Calculated properties

Compound; Space group; Case; Functional; Result; expt.
ScInS3; R3c; temperature: 300; HSE06 hybrid DFT; "lattice thermal conductivity in its best direction at 300 K by the Boltzmann equation in HSE06 3.47 W/(m K); mean lattice thermal conductivity with one isotope of each element at 300 K by the Boltzmann equation in HSE06 2.95 W/(m K); share of the heat-carrying phonons' scattering that is by four-phonon collisions at 300 K by the Boltzmann equation in HSE06 8.2 %; free path beyond which half of the heat is carried at 300 K by the Boltzmann equation in HSE06 31.4 nm; lattice thermal conductivity along a at 300 K by the Boltzmann equation in HSE06 2.69 W/(m K); lattice thermal conductivity along b at 300 K by the Boltzmann equation in HSE06 2.69 W/(m K)"; -
Ag4HfTe4; No. 121; -; r2SCAN+rVV10; "shear modulus 14 GPa; Young's modulus 37 GPa"; -
monazite-type praseodymium orthovanadate; -; -; r2SCAN meta-GGA; electronic permittivity by r2SCAN 4.18; -
CuIrLa2; No. 11; -; r2SCAN meta-GGA; magnetic moment 0.00 μB per atom; -
(111)-oriented NOTi4 surface; No. 10; -; r2SCAN meta-GGA; surface energy 2.20 J/m²; -
GeSe; Cmcm; (010) surface; r2SCAN+D4; surface energy 0.13 J/m²; -
cubic perovskite lanthanum aluminate; -; -; HSE06 hybrid DFT; "computed least direct gap 5.02 eV; computed band gap with spin-orbit coupling 4.86 eV"; "LaAlO3 (amorphous): band gap = 5.6 eV; LaAlO3 (perovskite, R-3c): band gap = 5.6 eV"
Cu5Ag4; I4/mmm; -; r2SCAN meta-GGA; magnetic moment 0.00 μB per atom; -
perovskite lanthanum lutetium oxide; -; -; r2SCAN meta-GGA; lattice thermal conductivity in its best direction at 300 K by the Boltzmann equation in r2SCAN 2.93 W/(m K); -
(111)-oriented double perovskite CaMoO6Sr2 surface; -; -; r2SCAN meta-GGA; surface energy 1.03 J/m²; -
AgAlGeSe4; No. 82; -; G₀W₀@r2SCAN, with spin-orbit coupling where it matters, at 300 K; density-of-states mass of the electrons by G0W0 0.24 mₑ; -
Ga3Ti2; No. 83; -; r2SCAN meta-GGA; "density 6.54 g/cm³; energy above competing phases -6 meV/atom; cohesive energy 4.08 eV/atom; states at Fermi level 0.52 per eV per atom"; -